DFT results

## zinc-blende boron phosphide [F-43m], F dopant on a P site (F<sub>P</sub>), charge -1, 1 unpaired electron, F relaxed off the site
GGA-PBEsol results
remark: from a small supercell, whose images affect the defect strongly
minimum fluorine–boron separation within the combined coordination environment of F and its starting site: 1.44 angstrom
radial force constant for the shortest F–B contact (counting B atoms neighbouring F or its unrelaxed site): 15.8 eV/Å²
length of each of the 2nd through 3rd shortest F–B contacts, counting neighbors of F and of its unrelaxed position: 2.42 angstrom
spring constant for stretching between fluorine and each of the 2nd through 3rd closest boron atoms adjacent to it or to its initial position: 0.0 eV/Å²
F–B distance (4th nearest B among the neighbors of F and of its original site): 2.51 angstrom
F–B bond-stretching force constant (4th closest B atom among the neighbours of F and of its original site): 1.5 eV/Å²